## Sc3InN4 [R-3m, No. 166], -4.5% axial strain along [0001] at fixed cross-section
PET-OMAD-S+D3(BJ) (machine-learned potential) results
ΔE vs. the undeformed cell: 28.30 meV/atom
uniaxial tensile stress (negative in compression): -18.23 GPa

## hexagonal La2O3 [P-3m1, No. 164], +1.5% (0001) biaxial strain
revPBE results
ΔE vs. the undeformed cell: 4.861 meV/atom
average in-plane stress (tensile positive): 2.978 GPa

## TiTa3Co8 [P3m1, No. 156], +1.5% axial strain along [0001] at fixed cross-section
MACE-MPA-0 (machine-learned potential) results
ΔE vs. the undeformed cell: 2.534 meV/atom
uniaxial tensile stress (negative in compression): 4.190 GPa

## Hg6ZnSeTe6 [R3m, No. 160], +2% axial strain along [0001] at fixed cross-section
PET-OMAD-S (machine-learned potential) results
ΔE vs. the undeformed cell: 2.977 meV/atom
uniaxial tensile stress (negative in compression): 1.431 GPa

## CuInAl [Amm2, No. 38], ε_[100] = +1.5%, uniaxial
CHGNet 0.3.0 (machine-learned potential) results
remark: doubtful: it relaxed to a cell whose proportions differ from the given one's by over 8%
ΔE vs. the undeformed cell: 0.318 meV/atom
uniaxial tensile stress (negative in compression): 0.385 GPa

## La2YLuO6 [P3m1, No. 156], -3% (0001) biaxial strain, out-of-plane dimension fixed
PBE results
ΔE vs. the undeformed cell: 31.00 meV/atom
average in-plane stress (tensile positive): -11.87 GPa

## Zn2STe [R3m], +2.25% uniaxial strain along [0001], other dimensions held
MACE-MPA-0 (machine-learned potential) results
ΔE vs. the undeformed cell: 3.825 meV/atom
uniaxial tensile stress (negative in compression): 2.163 GPa

## Cd6ZnSTe6 [Cm, No. 8], +1% (100) biaxial strain, out-of-plane dimension fixed
Stillinger-Weber (force field) results
ΔE vs. the undeformed cell: 2.151 meV/atom
average in-plane stress (tensile positive): 1.064 GPa

## BAs [P63/mmc], +1% biaxial strain in the (0001) plane
r2SCAN+rVV10 results
ΔE vs. the undeformed cell: 5.061 meV/atom
average in-plane stress (tensile positive): 4.350 GPa

## In2SeS [P-6m2, No. 187], +2% (0001) biaxial strain
PBE+D3(BJ) results
ΔE vs. the undeformed cell: 4.829 meV/atom
average in-plane stress (tensile positive): 1.531 GPa

## Tl2Al2SSe3 [P3m1, No. 156], ε_[1-100] = -2.4%, uniaxial
PBE+D3(BJ) results
ΔE vs. the undeformed cell: 3.246 meV/atom
uniaxial tensile stress (negative in compression): -1.608 GPa

## Sc3Ga5BAl3N12 [P31m, No. 157], -3% (10-10) biaxial strain, out-of-plane dimension fixed
PBEsol results
ΔE vs. the undeformed cell: 28.69 meV/atom
average in-plane stress (tensile positive): -14.31 GPa

## ZnSnPAs [I2_12_12_1, No. 24], -3% (001) biaxial strain
PBE results
ΔE vs. the undeformed cell: 13.88 meV/atom
average in-plane stress (tensile positive): -3.064 GPa

## GaSe [I4/mcm, No. 140], ε_[110] = +2.4%, uniaxial
MACE-MPA-0 (machine-learned potential) results
ΔE vs. the undeformed cell: 2.060 meV/atom
uniaxial tensile stress (negative in compression): 1.123 GPa

## TiTaSi4 [P2_1/m, No. 11], +1% (001) biaxial strain, out-of-plane dimension fixed
PET-OMAD-S (machine-learned potential) results
ΔE vs. the undeformed cell: 2.868 meV/atom
average in-plane stress (tensile positive): 3.163 GPa

## Sc2PbSnO6 [R3], +6.75% shear strain between [1-100] and [11-20]
MACE-MPA-0 (machine-learned potential) results
ΔE vs. the undeformed cell: 11.16 meV/atom
shear stress component: 3.931 GPa

## VCrCl6, sheet, both in-plane lattice constants changed by +0.75%
CHGNet 0.3.0 (machine-learned potential) results
ΔE vs. the undeformed cell: 0.309 meV/atom
mean in-plane stress (σxx + σyy)/2 (negative in compression): 0.164 N/m

## SiO2 [Pna2_1, No. 33], ε_[001] = -1.5%, uniaxial
non-SCC DFTB (tight binding) results
ΔE vs. the undeformed cell: 0.780 meV/atom
uniaxial tensile stress (negative in compression): -1.139 GPa

## epsilon-Ag2V4O11 [C2/m], +3% uniaxial strain along [001]
MACE-MPA-0 (machine-learned potential) results
ΔE vs. the undeformed cell: 1.631 meV/atom
uniaxial tensile stress (negative in compression): 1.296 GPa

## tetragonal PbTiO3 [P4mm, No. 99], +3% (001) biaxial strain
SCAN results
ΔE vs. the undeformed cell: 18.46 meV/atom
average in-plane stress (tensile positive): 7.587 GPa

## CoNiO2 [R-3m, No. 166], -3.6% (0001) biaxial strain
SevenNet-l3i5 (machine-learned potential) results
remark: doubtful: it relaxed to a cell whose proportions differ from the given one's by over 8%
ΔE vs. the undeformed cell: 21.10 meV/atom
average in-plane stress (tensile positive): -9.503 GPa

## Nb2AsP [Imm2, No. 44], +2% axial strain along [001] at fixed cross-section
SevenNet-0 (machine-learned potential) results
ΔE vs. the undeformed cell: 3.750 meV/atom
uniaxial tensile stress (negative in compression): 3.375 GPa

## MgZn4S4Se [R3m], +1.5% uniaxial strain along [0001]
MACE-MPA-0 (machine-learned potential) results
ΔE vs. the undeformed cell: 1.521 meV/atom
uniaxial tensile stress (negative in compression): 1.514 GPa

## MoTe2, sheet, uniaxially strained by +4.8% along a shortest lattice vector
PBE results
ΔE vs. the undeformed cell: 17.82 meV/atom
uniaxial membrane stress (negative in compression): 2.942 N/m